[HSE06 on r2SCAN geometries] amorphous 1:3:6 indium-gallium-zinc oxide, Zn atom (bonded to 5 O at 2.01 to 2.16 Å) (the lower in coupling of 2 such), defect-free, melt-quenched sample 4 (remark: such values missed their lab check; a learned potential made the glass): ⁶⁷Zn NQCC (C_Q) = 14.2 MHz
[DFT (r2SCAN)] InAs (indium arsenide) in #216, Te substituting for As at the (110) antiphase boundary, translated along the interface relative to the ideal geometry, total charge +1 (remark: not checked against measurements): E_seg at the site nearest the fault plane, negative for binding = 0.245 eV, segregation energy at the lowest-energy site near the fault (negative = bound) = 0.000 eV
[r2SCAN+rVV10] polar orthorhombic ZrO₂ with Ce substituting for 12.5% of the cations, stress-free cell, one SQS of composition Zr₂₈Ce₄O₆₄, uniform +P to -P reversal, polar ↔ spacer layers (remark: not checked against measurements): activation barrier for ferroelectric switching = 24.7 meV per formula unit, end-point energy difference of the switching path (final minus initial) at fixed dopant arrangement = 5.1 meV per formula unit, switched charge density along c divided by two (Ps) = 47.6 μC cm⁻²
[transition-state theory with Eckart tunneling on CCSD(T)//ωB97X-D3(BJ)] gas-phase ligand exchange between SnCl₄ and Si₂H₆ to form SnHCl₃ and SiH₃SiH₂Cl (remark: not checked against measurements; its basis overbinds saddles with such heavy atoms, so the barrier is probably too low): base-10 logarithm of the limiting high-pressure rate constant k∞ in cm³ molecule⁻¹ s⁻¹ at 100 °C = -32.6, base-10 logarithm of the limiting high-pressure rate constant k∞ in cm³ molecule⁻¹ s⁻¹ at 200 °C = -28.7, base-10 logarithm of the limiting high-pressure rate constant k∞ in cm³ molecule⁻¹ s⁻¹ at 300 °C = -26.1, base-10 logarithm of the limiting high-pressure rate constant k∞ in cm³ molecule⁻¹ s⁻¹ at 400 °C = -24.2
[DFT (r2SCAN)] amorphous InGaZnO4 (cooled at 270 K/ps), In atom (bonded to 5 O; to 6 O without the defect; 2.59 Å from the defect) at an O vacancy holding one H (charge -1; as H on metal; the missing O was bonded to 1 In, 1 Ga and 2 Zn; nearest metals Zn at 1.7 Å, Zn at 1.8 Å, Ga at 1.8 Å, In at 2.6 Å and Zn at 3.3 Å) (remark: such values missed their lab check, which had only other elements; a learned potential made the glass; it may ionize in a larger cell; metals trap two of the electrons, and in HSE06 such forms are almost never as stable as charge +1): ¹¹⁵In quadrupolar coupling constant C_Q = -292 MHz, electric field gradient asymmetry parameter = 0.41
[r2SCAN+rVV10] amorphous hydrogenated silicon carbide (a-SiC:H) containing 42 at.% hydrogen (Si₄₀C₄₄H₆₀ model), reaction Si-H + HCl → Si-Cl + H2 of one molecule with one Si-H bond, at one 1.51 Å bond picked as typical, with the attacked Si bonded to 1 H and 3 C, and the leaving H to 1 Si, with the molecule beside it, before it reacts (remark: the glass is a bond-switching model): net atomic charge on the attacked Si (Bader) = 2.76 e, net Bader charge on the departing H = -0.67 e, Bader charge q of the Cl from the incoming molecule = -0.42 e, Bader charge q(H) of the transferred atom = 0.33 e
[transition-state theory on HSE06-D3(BJ)//r2SCAN+rVV10] Cu2O(100) with 5.6 bridging OH per nm² (a model of copper's native oxide), reaction O-H* + Hf(NMe2)4 → O-Hf(NMe2)3* + HNMe2 (Hf(NMe2)4 = tetrakis(dimethylamido)hafnium) at a full inhibitor layer of 3-hexyne (bound by hexyne + H* → C6H11*; 2.8 per nm²), 1.43 nm² cell, gas at 10 Pa (remark: not checked against measurements; with estimated vibrations): log10(r_net / s⁻¹) per site at 150 °C, competing reactions neglected = -25.1, log10(r_net / s⁻¹) per site at 250 °C, competing reactions neglected = -21.3, log10(r_net / s⁻¹) per site at 350 °C, competing reactions neglected = -18.7
[r2SCAN-D4//ωB97X-D3(BJ)] W(CO)₄(PH₃)(g) dissociating to W(CO)₃(PH₃)(g) and CO(g) (remark: not checked against measurements): bond cleavage energy at 0 K = 2.14 eV